[HISS] K2NiO2 (I4/mmm), (110) slab, 5.5 Å thick layer: calculated band gap = 4.81 eV
[HSE06+D3] indium(III) telluride (C2/m), 2D sheet, 2 monolayers: calculated band gap = 1.40 eV [experimental value: bulk In2Te3 (sphalerite, F-43m): band gap 1.04 eV]
[DFT-HSE06] Sc2Ru3In (Cmmm), (100) slab, 8.8 Å thick layer: calculated band gap = 0.00 eV
[DFT-PBEsol] Sr4Au2N (I4/mmm), (100) slab, 5.1 Å thick layer: calculated band gap = 0.00 eV
[DFT-HSE06] In6Al3GaP4As6 (Pm): calculated band gap = 1.21 eV
[N12] Sc3NiZn2 (Cmmm), (010) slab, 13.7 Å thick layer: calculated band gap = 0.00 eV
[DFT (LDA)] Ni2Cu3Al5 (Cm): calculated band gap = 0.00 eV
[DFT-HSE06] NiCu (R-3m): calculated band gap = 0.00 eV
[DFT-HSE06] HfPt2 (I4/mmm), (110) surface, 12.1 Å film: calculated band gap = 0.00 eV
[DFT-HSE06] Hf4TiZn5 (P4/mmm): calculated band gap = 0.00 eV
[B3PW91] NaBa2Sr2Ta3O12 (Fmmm): calculated band gap = 4.86 eV
[r²SCAN+SOC] CaPtP (P6_3/mmc), (11-20) slab, 4.0 Å thick layer: calculated band gap = 0.00 eV
[Hartree-Fock] Ag2Ga2GeO6 (C2/m): calculated band gap = 10.62 eV
[HISS] La3AuGa3Ge2 (P-62m): calculated band gap = 0.00 eV
[GW (G0W0 from r²SCAN)] GeSe2 (P41212): calculated band gap = 2.35 eV [experimental value: GeSe2 (amorphous): optical gap 2.2 eV (optical absorption)]
[DFT-r2SCAN] FrOsF6 (R-3), (11-20) slab, 12.1 Å thick layer: calculated band gap = 1.98 eV